DFT results

Crystal & Space group & System & Method & Calculated smallest direct gap [eV] \\
\hline
B$_{2}$NP & Cm, no. 8 & (001) plane strained biaxially by -0.75% & HSE06@PBE & 2.000 \\